Simulation summary

At the RPBE//r2SCAN+rVV10 level, the reaction O-H* + O-SiHMe2* → (O)2SiMe2* + H2 (later ligand exchange; following O-H* + SiH2Me2 → O-SiHMe2* + H2; the grafted Si is bonded to one O of the surface) on non-crystalline SiO₂ with 4.1 surface OH per nm² (1.45 nm² supercell) (remark: r2SCAN+rVV10 missed its lab check on barriers; one patch of a glass that a learned potential made) shows an activation barrier of 1.78 eV and a reverse reaction barrier relative to the adsorbed product state of 2.31 eV.
According to HSE06-D3(BJ)//r2SCAN+rVV10 with a ωB97M-V cluster correction, the reaction N-H* + N-InMe2* → (N)2InMe* + CH4 (later ligand exchange; following N-H* + InMe3 → N-InMe2* + CH4; the grafted In is bonded to one N and two NH2 of the surface) on (0001)-oriented beta-Si₃N₄ with surface concentrations of 6.0 NH₂/nm2 and 6.0 NH/nm2 (cell area 1.50 nm²) (remark: r2SCAN+rVV10 missed its lab check on barriers) has an activation energy of 1.53 eV and a reverse barrier height measured from the adsorbed product state of 1.84 eV.
At the ωB97M-V//r2SCAN+rVV10 with a CCSD(T) cluster correction level, the etch step (*C)2(*CH)CH + H(g) → (*C)(*CH)CH2 + *C• (H• breaking the C-C back bond) on H-terminated diamond(100)-(2×1) with one H per dimer atom (1.01 nm² supercell) (remark: this method missed its lab check on barriers; semilocal DFT tends to lower or remove radicals' barriers) shows an E(TS) − E(adsorbed state) of 1.79 eV, an energy of the transition state relative to the isolated reactants of 1.81 eV, an Ea,rev of 1.03 eV and an Ea,overall (largest rise from any state to a later one) of 1.81 eV.
According to ωB97M-V//r2SCAN+rVV10 with a CCSD(T) cluster correction, the reaction Si2H6(g) + H* → Si2H5* + H2(g) (exchange with a surface group; the molecule's Si atom gives one of its own H atoms to the leaving group, and takes the surface's) at a surface Ge atom on H-covered Ge(110) (1.36 nm² cell) (remark: not checked against measurements) has a barrier height referenced to the adsorbed state of 2.27 eV, an apparent activation energy (TS relative to the separated reactants) of 2.00 eV, a reverse reaction barrier relative to the adsorbed product state of 2.44 eV and an effective energy barrier including the desorption step (largest climb from any state to any later state) of 2.27 eV.
According to HSE06-D3(BJ)//r2SCAN+rVV10, the reaction AsH3(g) + CH3* → AsH2* + CH4(g) (exchange with a surface group; the molecule's H atom bonds to the surface group's C atom, and the rest of the molecule stays on the surface) at a surface Al atom on AlSb (110) surface, otherwise clean (H* on an Sb next to the site, 1.61 nm² cell) (remark: not checked against measurements) has a barrier height referenced to the adsorbed state of 1.03 eV, an apparent activation energy (TS relative to the separated reactants) of -0.07 eV and a reverse reaction barrier relative to the adsorbed product state of 1.14 eV.
According to ωB97M-V//r2SCAN+rVV10, the reaction In(CH3)2* → InCH3* + CH3* (decomposition of an adsorbed fragment; the group's CH3 moves to a surface Ga atom that is three or more bonds from its site, and its In atom bonds to a surface Ga atom that is three or more bonds from its site) at two bonded surface atoms (Ga-CH3 and P-In(CH3)2) on GaP (110) surface, otherwise clean (1.25 nm² supercell) (remark: r2SCAN+rVV10 missed its lab check on barriers) has an activation barrier of 0.63 eV and a reverse reaction barrier of 0.18 eV.
At the r2SCAN+rVV10 level, the reaction SnH4(g) → SnH3* + H* (dissociative adsorption; SnH3 goes to the Sn atom and H to the Ge atom) at the two atoms of one dimer (bare Ge and bare Sn) on clean Ge(001)-(2×1) (2.56 nm² supercell) (remark: this method missed its lab check on barriers; one fragment hasn't reached its own site) shows a barrier height referenced to the adsorbed state of 0.19 eV, an apparent activation energy (TS relative to the separated reactants) of -0.40 eV and an Ea,overall (largest energy increase from any state to a later one) of 0.19 eV.
According to ωB97M-V//r2SCAN+rVV10, the ligand transfer F* + TiCl4 → Cl* + TiFCl3, which hands Cl to a top Hf atom (originally bonded to 6 F; already with 1 Cl in place of as many F) on HfF₄(100) (1.52 nm² supercell) (remark: r2SCAN+rVV10 missed its lab check on barriers; a lower path may exist; the barrier may be largely the molecule's release from another site) has an E(TS) − E(adsorbed state) of 1.04 eV, an energy of the transition state relative to the isolated reactants of 0.06 eV and an activation energy of the reverse reaction, measured from the adsorbed products of 0.45 eV.